First-principles data

Crystal  Symmetry  Functional  Computed band gap [eV]
RbPTe3  Immm  HSEsol  0.00